DFT results

In2Pt (Fm-3m) by DFT-r2SCAN → formation energy from the elements -0.61 eV per atom
Al2BrRhSe4 (P2_1/c), non-spin-polarized by r2SCAN+rVV10 → formation energy from the elements -0.79 eV per atom
Cu2RuTe3 (Pmn21), no spin by r2SCAN+rVV10 → formation energy from the elements -0.18 eV per atom
Co3Ga3Zn (P6_3/mmc) by DFT-r2SCAN → formation energy from the elements 0.01 eV per atom